Calculated properties

1. O vacancy with added 2 H near the interface of amorphous Al2O3 on ZnO(11-20), 0.5 Å into the a-Al<sub>2</sub>O<sub>3</sub> from interface 1: HSE06 (remark: one site in one model; one charge is only metastable; this method missed its lab check) +2/+1 trap level above the ZnO valence band edge 5.67 eV, +2/0 trap level above the ZnO valence band edge 3.38 eV